Compound; Symmetry; System; Method; Remark; Result
AuIn(10-10); P6_3/mmc, no. 194; 11.2 Å film; LDA; -; work function 4.12 eV
Ta2AlC MAX phase; -; point defect Co_{Ta}, 1 in 16; HSE06; -; substitution energy 3.20 eV
Ta4AlSi; I422; -; PBEsol; -; "elastic constant C33 368.5 GPa; elastic constant C44 146.7 GPa; Poisson's ratio (Hill average) 0.257; longitudinal speed of sound in a polycrystal 5.283 km/s; transverse speed of sound in a polycrystal 3.021 km/s; elastic Debye temperature 394.2 K"
Co2AgCu(11-20); R3m, no. 160; 7.8 Å film; HSE12s; doubtful: the run may have ended in a false, metastable or unconverged electronic or spin state; work function 4.16 eV